Simulation summary

1. (310)-oriented cubic perovskite BaNbO$_{3}$ surface: r2SCAN+rVV10 specific surface energy 1.70 J/m2